DFT results

DFT (r2SCAN) gives ScIr2B2 (space group I4/mmm) a field gradient Vzz (Ir) of 25.9 ×10²¹ V/m² and a field gradient's asymmetry (Ir) of 0.00.